Simulation summary

Within GGA-PBEsol, the band of the C-H stretch of CH2 bonded to C and N (the higher in wavenumber of 2 such; one mode per cell) at the reacting site before the step O-H* + O-Hf(NEtMe)3* → (O)2Hf(NEtMe)2* + HNEtMe (earlier: Hf(NEtMe)4 binds at O-H and loses NEtMe as HNEtMe) on a-SiO2 terminated by OH at an areal density of 4.1 nm⁻² (slab model with a cell area of 1.5 nm²) (remark: one small patch, and a learned potential made the glass) is found to have an average length of the bonds undergoing the stretching vibration of 1.112 angstrom.